First-principles data

## CrTaF6 [Fm-3m]
PET-OMat-S (machine-learned potential) results
remark: without LO-TO splitting
highest zone-center phonon: 566 cm⁻¹